Task: estimate the ωB97X-D3(BJ) result for gaseous ZnI⁻ (singlet, anion of: zinc monoiodide).
Answer: r(Zn-I) 2.907 Å

Task: estimate the ωB97X-D3(BJ) result for the gas-phase TiI₄ + Zn(C₂H₅)₂ ligand-exchange product complex before dissociation into Ti(C₂H₅)I₃ and Zn(C₂H₅)I (2S+1 = 1).
Answer: zinc–iodine distance for the bond that the reaction forms 2.65 Å and Zn-I Mayer bond order (bond formed by the reaction) 0.53

Task: estimate the ωB97X-D3(BJ) result for an intermediate of the gas-phase ligand exchange CuI + Zn(C2H5)2 → Cu(C2H5) + Zn(C2H5)I (singlet, with both the old and the new bonds, off the path).
Answer: zinc–iodine distance for the bond that the reaction forms 2.92 Å and Zn-I Mayer bond order (bond formed by the reaction) 0.34

Q: What does PBE0-D3(BJ) give for gaseous ZnI?
A: The Zn-I bond length (central atom to ligand) is 2.491 Å, the IAO atomic charge at the Zn centre is 0.66 e and the central-atom Zn charge from Bader charge analysis is 0.42 e.

Q: What does ωB97X-D3(BJ) give for the gas-phase NbI₅ + Zn(C₂H₅)₂ ligand-exchange product complex before dissociation into Nb(C₂H₅)I₄ and Zn(C₂H₅)I (2S+1 = 1)?
A: The zinc–iodine distance for the bond that the reaction forms is 2.65 Å and the Zn-I Mayer bond order (bond formed by the reaction) is 0.46.